Computed values

| formula | case | theory | remark | initial-state In 1s binding-energy shift (relative to its element's mean in the defect-free film) [eV] | initial-state In 1s binding-energy shift (relative to the same atom without the defect) [eV] |
|---|---|---|---|---|---|
| low-density a-InGaZnO₄ model with ρ = 4.75 g·cm⁻³ | In atom (with a share of the trapped electrons; neighbours O at 2.28 and 2.30 Å; nearest metal Zn at 3.39 Å; 3.65 Å from the defect) at an O vacancy holding one H (charge -1; as H on metal; the missing O was bonded to 2 In and 1 Ga; nearest metals Ga at 1.6 Å, In at 2.3 Å, Ga at 3.3 Å, In at 3.6 Å and In at 3.7 Å) | r²SCAN | not checked against measurements; a learned potential made the glass; metals trap two of the electrons, and in HSE06 such forms are almost never as stable as charge +1; without the cell's charged background, about 0.2 eV higher per unit of positive charge; with the core hole its sign may differ | 0.12 | -0.38 |